double perovskite La2LiO6Os was studied in r2SCAN meta-GGA, where its calculated E_gap equals 0.83 eV.